* MgPbSe3Sn (space group Imm2, No. 44): r²SCAN (remark: doubtful) directionally averaged hole effective mass (harmonic mean) 0.299 m₀
* beta-CsH3Si: LDA formation energy -0.25 eV/atom
* Pd2V3 (space group I4/mmm, No. 139): PET-OMat-S (machine-learned potential) min. optical phonon freq. at Γ (imag. as negative) 92.98 1/cm
* Au2HfZr (space group P4mm, No. 99): TASK electronic density of states near the Fermi level (within about 0.2 eV) 0.442 states/eV per atom, mean Fermi velocity ⟨v_F⟩ 5.181 10⁵ m/s
* YCu3P2 (space group P-3m1): GGA-PBEsol electronic density of states near the Fermi level (within about 0.2 eV) 0.088 states/eV per atom, C11 244.7 GPa, C12 103.5 GPa, C13 78.90 GPa, C33 179.2 GPa, C44 35.28 GPa
* MgNi2Zr (space group Fm-3m, No. 225), +0.75% shear deformation between [001] and [110]: GGA-PBEsol (remark: without LO-TO splitting) highest optical phonon frequency at Γ 303 1/cm
* Ge7Si (space group P-43m, No. 215): HSE theoretical minimum vertical band gap 1.177 eV
* Al2CuNi (space group R3m, No. 160): OFR2 (remark: doubtful) mean Fermi velocity ⟨v_F⟩ 5.891 10⁵ m/s
* IrMgTiZn (space group F-43m, No. 216): MS2 electronic density of states near the Fermi level (within about 0.2 eV) 0.690 states/eV per atom, mean Fermi velocity ⟨v_F⟩ 3.532 10⁵ m/s
* AlInLi2SSe3 (space group P1, No. 1): GGA-PBEsol theoretical band gap 2.28 eV
* CaLi2O4Ti (space group I-42m, No. 121): MACE-MPA-0 (machine-learned potential) (remark: without LO-TO splitting) highest optical phonon frequency at Γ 682 1/cm
* Cs2HgS2 (space group I4/mmm): SCAN (remark: doubtful) directionally averaged hole effective mass (harmonic mean) 1.456 m₀